Computed values

Formula & Space group & Functional & Result \\
\hline
Cs8AuI3Br4 & R-3m & r²SCAN+rVV10 & calculated band gap E$_{g}$ 3.96 eV \\
CsK$_{2}$O$_{2}$Pt & No. 58 & r²SCAN+rVV10 & local magnetic moment on Pt 0.40 Bohr magnetons; local magnetic moment on O 0.21 Bohr magnetons \\
Ba2Ni2As2N & C2/m & r2SCAN meta-GGA & stiffness matrix element C$_{11}$ 128 GPa; stiffness matrix element C$_{12}$ 38.5 GPa; stiffness matrix element C$_{13}$ 36.3 GPa; stiffness matrix element C$_{22}$ 125 GPa; stiffness matrix element C$_{23}$ 41.0 GPa; stiffness matrix element C$_{33}$ 82.3 GPa \\
CNbSnZr & No. 164 & r2SCAN meta-GGA & imaginary part of the interband dielectric function at 0.5 eV 49; imaginary part of the interband dielectric function at 0.75 eV 42; imaginary part of the interband dielectric function at 1 eV 32; imaginary part of the interband dielectric function at 1.25 eV 23; imaginary part of the interband dielectric function at 1.5 eV 22; imaginary part of the interband dielectric function at 2 eV 16 \\
PtRhRu$_{2}$ & No. 51 & r2SCAN meta-GGA & nearest-neighbour Ru–Ru distance 2.63 Å; nearest-neighbour Rh–Pt distance 2.70 Å \\
AgScSn$_{2}$ & No. 123 & r2SCAN meta-GGA & Sn 5p electron count per atom (filled states) 2.9; band center ε_5p − E$_{F}$ of occupied Sn states -3.32 eV \\
AlNbNi & No. 107 & r2SCAN meta-GGA & unscreened Drude plasma frequency ħω_p 4.33 eV; lowest of the three principal unscreened plasma energies 4.01 eV; energy of the lowest-lying plasmon 18.33 eV; α$_{s}$ (opaque sample) 43 %; luminous transmittance of a 10 nm thick film 21 %; spectral width of the hyperbolic regime 0.00 eV \\
V2FeB2 & P4/mbm & r2SCAN meta-GGA & modulus of rigidity 202 GPa; Young's modulus of elasticity 482 GPa; Poisson's coefficient ν 0.19; D$_{calc}$ 6.35 g/cm³; bulk modulus of elasticity 262 GPa; universal anisotropic index 0.35 \\
AlBaF$_{6}$In & No. 156 & r²SCAN + spin-orbit coupling & valence-band spin-splitting energy 2 meV; CB spin splitting 1 meV \\
KTlHfF6 & P-31c & r2SCAN meta-GGA & electron effective mass 0.90 m_0 \\
CaLi$_{2}$O$_{7}$Ta$_{2}$ & No. 139 & r2SCAN meta-GGA & calculated band gap E$_{g}$ 2.67 eV \\
CsTeF5 & Pnma & r2SCAN meta-GGA & cell volume per atom 20.0 Å^3/atom \\
Cu$_{3}$Hf$_{2}$Sc$_{3}$ & No. 71 & r2SCAN meta-GGA & unscreened Drude plasma frequency ħω_p 3.46 eV; lowest of the three principal unscreened plasma energies 2.83 eV; energy of the lowest-lying plasmon 14.45 eV; plasmonic quality factor −ε$_{1}$/ε$_{2}$ at 633 nm 0.19; α$_{s}$ (opaque sample) 42 %; luminous transmittance of a 10 nm thick film 33 % \\
C$_{10}$H$_{6}$Cl$_{2}$N$_{2}$S$_{2}$ & No. 2 & r²SCAN+rVV10 & effective mass of electrons at an angle of 18° to the normal of the ab plane 0.50 m_0; effective mass of electrons at an angle of 16° to the crystallographic b axis 1.6 m_0; electron eff. mass (2° off the (100) normal) 9.2 m_0 \\
SrMg3Al & P21/m & r2SCAN meta-GGA & imaginary part of the interband dielectric function at 0.5 eV 72; imaginary part of the interband dielectric function at 0.75 eV 49; imaginary part of the interband dielectric function at 1 eV 33; imaginary part of the interband dielectric function at 1.25 eV 26; imaginary part of the interband dielectric function at 1.5 eV 26; imaginary part of the interband dielectric function at 2 eV 25 \\
Na$_{3}$O$_{6}$Rh$_{2}$Tl & No. 12 & HSE06 hybrid DFT & calculated minimum direct energy gap 3.08 eV; calculated band gap in the presence of spin-orbit coupling 2.68 eV; calculated minimum direct band gap with spin-orbit coupling 3.03 eV \\